Calculations on MnCu2SiS4 (space group Pmn21) with r2SCAN yield a volume of 18.4 Å³/atom.
With PBEsol, we obtain for Rh3Al (space group I4/mmm) a formation energy of -0.48 eV/atom.